Calculated properties

* diamond cubic Si (Fd-3m, #227), complex formed by Ni at an interstitial site and S on a lattice site, charge state +2, C1 symmetry: r2SCAN d(S–Ni) at the defect (64-atom host supercell, 1 k-point) 2.152 angstrom, net spin magnetic moment 0 μ_B